Calculated properties

r2SCAN gives YHf$_2$Ga$_2$ [P4/mbm, No. 127] a nearest neighbours (Ga–Ga) of 2.61 Å, a nearest neighbours (Hf–Ga) of 2.82 Å and a nearest neighbours (Y–Ga) of 3.08 Å. r2SCAN predicts that MnZr$_2$TiS$_6$ [R3, No. 146] has a magnetisation of 0.17 T and a spin polarisation at Fermi level of -96 %.